DFT results

transition-state theory on rev-vdW-DF2//r2SCAN+rVV10 gives the reaction Ru(EtCp)2 → C14H17Ru* + H* (by C-H scission, on the surface's metal atoms; Ru(EtCp)2 = bis(ethylcyclopentadienyl)ruthenium) at a full inhibitor layer of diethyl disulfide (bound by Et2S2 → 2 C2H5S*; 2.8 per nm²) on bare TiN(100) (1.78 nm² cell, gas at 10 Pa) (remark: not checked against measurements; from a constrained structure, not a true saddle; its electronic state is in doubt; the final products' energy is unknown; with estimated vibrations) a base-10 logarithm of the per-site net rate in s⁻¹ at 150 °C, assuming no competing reactions of -28.2, a base-10 logarithm of the per-site net rate in s⁻¹ at 250 °C, assuming no competing reactions of -23.0 and a base-10 logarithm of the per-site net rate in s⁻¹ at 350 °C, assuming no competing reactions of -19.5.
transition-state theory on HSE06-D3(BJ)//r2SCAN+rVV10 predicts that the reaction [C2H5O]* + Hf(MeCp)2Me(OMe) → Me* + [C2H5O]Hf(MeCp)2(OMe) (Hf(MeCp)2Me(OMe) = methoxo(methyl)bis(methylcyclopentadienyl)hafnium) at a full inhibitor layer of ethanol (bound by EtOH + OH* → C2H5O* + H2O; 5.9 per nm²), less one molecule per cell, on a-HfO₂ (6.7 OH/nm²) (10 Pa gas pressure, 1.19 nm² cell) (remark: not checked against measurements; from a constrained structure, not a true saddle; one patch of a glass that a learned potential made; with estimated vibrations) has a lg(k/s⁻¹) for the reaction starting from the adsorbed state, 250 °C of -16.7.